DFT results

- free pair of neutral cesium and lead atoms, lowest electronic state found, unrestricted calculation: scalar-relativistic r2SCAN twice the total spin projection (2S_z) at 1.6 Å 1, twice the total spin projection (2S_z) at 1.8 Å 1, twice the total spin projection (2S_z) at 2 Å 1, twice the total spin projection (2S_z) at 2.2 Å 1, twice the total spin projection (2S_z) at 2.4 Å 1, twice the total spin projection (2S_z) at 2.6 Å 3
- free pair of neutral yttrium and tungsten atoms, lowest electronic state found, unrestricted calculation: scalar-relativistic r2SCAN twice the total spin projection (2S_z) at 1.4 Å 1, twice the total spin projection (2S_z) at 1.5 Å 1, twice the total spin projection (2S_z) at 1.6 Å 1, twice the total spin projection (2S_z) at 2 Å 3
- free pair of neutral silicon and platinum atoms, lowest electronic state found, unrestricted calculation: scalar-relativistic r2SCAN twice the total spin projection (2S_z) at 0.6 Å 2, twice the total spin projection (2S_z) at 0.7 Å 2, twice the total spin projection (2S_z) at 0.8 Å 2, twice the total spin projection (2S_z) at 0.9 Å 2, twice the total spin projection (2S_z) at 1 Å 2, twice the total spin projection (2S_z) at 1.1 Å 2
- free pair of neutral sulfur and hafnium atoms, lowest electronic state found, unrestricted calculation: scalar-relativistic r2SCAN twice the total spin projection (2S_z) at 0.25 Å 0.00, twice the total spin projection (2S_z) at 0.3 Å 0.00, twice the total spin projection (2S_z) at 0.35 Å 0.00, twice the total spin projection (2S_z) at 0.4 Å 0.00, twice the total spin projection (2S_z) at 0.45 Å 2, twice the total spin projection (2S_z) at 0.5 Å 0.00
- an isolated pair of neutral Zn and W atoms, lowest electronic state found, spin-unrestricted: scalar-relativistic CCSD(T) (remark: unlike r2SCAN's) twice the total spin projection (2S_z) at 1.3 Å 2
- free pair of neutral cesium and lanthanum atoms, lowest electronic state found, unrestricted calculation: scalar-relativistic r2SCAN twice the total spin projection (2S_z) at 3 Å 4
- free pair of neutral sodium and technetium atoms, lowest electronic state found, unrestricted calculation: scalar-relativistic MP2 (remark: less sure, as one determinant describes the pair poorly; unlike r2SCAN's) twice the total spin projection (2S_z) at 0.8 Å 0.00
- free pair of neutral potassium and molybdenum atoms, lowest electronic state found, unrestricted calculation: scalar-relativistic ωB97M-V (remark: unlike r2SCAN's) twice the total spin projection (2S_z) at 1 Å 1, twice the total spin projection (2S_z) at 1.8 Å 3
- an isolated pair of neutral Tc and Ta atoms, lowest electronic state found, spin-unrestricted: scalar-relativistic r2SCAN (remark: spin-contaminated, so the true ground state's may differ) twice the total spin projection (2S_z) at 1.4 Å 0.00, twice the total spin projection (2S_z) at 2 Å 0.00
- free pair of neutral krypton and iodine atoms, lowest electronic state found, unrestricted calculation: scalar-relativistic CCSD(T) (remark: unlike r2SCAN's) twice the total spin projection (2S_z) at 0.5 Å 3
- free pair of neutral aluminum and vanadium atoms, lowest electronic state found, unrestricted calculation: scalar-relativistic LDA (remark: unlike r2SCAN's) twice the total spin projection (2S_z) at 0.8 Å 2
- free pair of neutral helium and selenium atoms, lowest electronic state found, unrestricted calculation: scalar-relativistic r2SCAN twice the total spin projection (2S_z) at 0.3 Å 0.00, twice the total spin projection (2S_z) at 0.35 Å 0.00, twice the total spin projection (2S_z) at 0.4 Å 0.00, twice the total spin projection (2S_z) at 0.45 Å 0.00, twice the total spin projection (2S_z) at 0.5 Å 0.00, twice the total spin projection (2S_z) at 0.6 Å 0.00
- free pair of neutral aluminum and hafnium atoms, lowest electronic state found, unrestricted calculation: scalar-relativistic Hartree-Fock (remark: unlike r2SCAN's) twice the total spin projection (2S_z) at 0.3 Å 3, twice the total spin projection (2S_z) at 0.8 Å 3, twice the total spin projection (2S_z) at 0.9 Å 5, twice the total spin projection (2S_z) at 1.2 Å 5, twice the total spin projection (2S_z) at 2 Å 5, twice the total spin projection (2S_z) at 2.2 Å 5
- free pair of neutral aluminum and tungsten atoms, lowest electronic state found, unrestricted calculation: scalar-relativistic CCSD(T) (remark: unlike r2SCAN's) twice the total spin projection (2S_z) at 0.6 Å 3, twice the total spin projection (2S_z) at 0.7 Å 3, twice the total spin projection (2S_z) at 1.1 Å 1
- free pair of neutral sulfur and cesium atoms, lowest electronic state found, unrestricted calculation: scalar-relativistic ωB97M-V (remark: unlike r2SCAN's) twice the total spin projection (2S_z) at 0.25 Å 5, twice the total spin projection (2S_z) at 0.35 Å 1
- an isolated pair of neutral C and Tl atoms, lowest electronic state found, spin-unrestricted: scalar-relativistic r2SCAN twice the total spin projection (2S_z) at 1.1 Å 1, twice the total spin projection (2S_z) at 1.2 Å 1, twice the total spin projection (2S_z) at 1.3 Å 1, twice the total spin projection (2S_z) at 1.4 Å 1, twice the total spin projection (2S_z) at 1.5 Å 1, twice the total spin projection (2S_z) at 1.6 Å 1